DFT results

formula & space group & system & functional & electron work function [eV] \\
\hline
CaNi$_{2}$Cu$_{4}$ & I4/mmm, no. 139 & (101) face, film thickness 11.3 Å & HSE12 & 4.32 \\
Sr$_{3}$Cr$_{2}$O$_{8}$ & C2, no. 5 & (100) face, film thickness 12.9 Å & PBEsol & 3.10 \\